Computed values

- PbGe15 (P3m1): GFN1-xTB (tight binding) density of states within about 0.4 eV of the Fermi level 0.100 states/eV per atom, shear modulus (Hill average) 26.85 GPa, Young's modulus (Hill average) 70.83 GPa, elastic constant C11 101.6 GPa, elastic constant C12 50.82 GPa, elastic constant C13 42.00 GPa
- CoNiSi4 (R-3m), under biaxial strain of +3% in the (10-10) plane: MS2 density of states within about 0.4 eV of the Fermi level 0.224 states/eV per atom
- Li2Fe3NbO8 (R-3m): WC (remark: not the ground state) density of states within about 0.4 eV of the Fermi level 0.360 states/eV per atom, spin polarisation near the Fermi level 0.49 %, largest spin moment on one atom 3.635 μB
- TaMo3S8 (P-6m2), +4.5% biaxial (0001) strain at constant perpendicular cell length: r²SCAN density of states within about 0.4 eV of the Fermi level 0.191 states/eV per atom
- W2MoCrC4 (Cm): SCAN density of states within about 0.4 eV of the Fermi level 0.223 states/eV per atom
- Co2Ni2Si7Ge (Fmm2): PBE density of states within about 0.4 eV of the Fermi level 0.217 states/eV per atom
- SrScCu10 (P6/mmm): optB88-vdW density of states within about 0.4 eV of the Fermi level 0.514 states/eV per atom
- TiRu2IrO8 (P2/m): PBE density of states within about 0.4 eV of the Fermi level 0.595 states/eV per atom